Calculated properties

r²SCAN+SOC gives a (112̄0)-oriented surface of AlGaLaPd [R3m, No. 160] (film thickness 6.4 Å) a work function of 3.84 eV. DFT-HSE06 predicts that a (112̄0)-oriented surface of GaSc₃Zn₂ [P3̄m1, No. 164] (film thickness 9.3 Å) has a work function of 3.95 eV.